CsRbFCl (space group P4mm), +1.5% uniaxial strain along [110] | SevenNet-l3i5 (machine-learned potential) | volume 35.9 Å³/atom
TlAuNP (space group R3m, No. 160), pressure: 3 GPa | GGA-PBE | volume 19.7 Å³/atom
cristobalite-like boron orthophosphate | HSE06@PBE | calculated band gap 9.57 eV
SnBr2 (stannous bromide), nanosheet | GGA-PBEsol | ionization energy 6.37 eV